DFT results

1. C40 TiSi2(11-20) surface, 6.2 Å slab: vdW-DF2 work function Φ 4.08 eV [experiment: TiSi2 (Fddd): work function 4 eV (approximate mid-value of reported values)]
2. Cu4Hg2SiGeS4Se4 (space group P1): MACE-MPA-0 (machine-learned potential) G_Hill 21.39 GPa, isotropic Young's modulus in the Voigt–Reuss–Hill (VRH) scheme 57.34 GPa, maximum zone-centre phonon frequency ω_max of the modelled cell 427.0 cm-1, excess enthalpy over a mechanical mixture of C2 Cu2HgGeS2Se2 and C2 Cu2HgSiS2Se2 1.331 meV/atom, Voigt-Reuss-Hill Poisson ratio ν_VRH 0.340, isotropic aggregate V_P 3.941 km s⁻¹
3. Ba2Sr3Al5Sn (space group P-6m2), Ga substituting for Al (3-fold site), 1 in 20: DFT (LDA) (remark: doubtful) near-Fermi-level density of states (DOS, window half-width ≈ 0.4 eV) 0.416 states/eV per atom
4. InTi4, thin (010)-oriented layer, thickness ≈ 8 Å, indexed as {001} in the underlying tetragonal cell: DFT-HSE06 (remark: doubtful: the cells may be in different spin or electronic states, so their differences needn't come from the stated change) work function Φ 3.63 eV
5. Cd3ZnMn3Sc2 (space group Cm, no. 8): DFT-PBEsol volume per atom 15.9 Å3/atom
6. MoW5(110) surface (space group C2/m, no. 12), 6.0 Å slab: DFT-r2SCAN nearest-neighbor distance averaged over all atoms 2.566 Å, slab thickness between the outermost nuclei 4.564 Å, shortest interatomic distance 2.539 Å
7. Pd9GaSn2 (space group P4/mmm), Zn substituting for Pd (site 4 of 4), 5.56% Zn: optPBE-vdW near-Fermi-level density of states (DOS, window half-width ≈ 0.4 eV) 0.338 states/eV per atom
8. Nb6VPd (space group I4/mmm), Ta substituting for V, 1 in 4: DFT-r2SCAN substitution energy E_sub -0.18 eV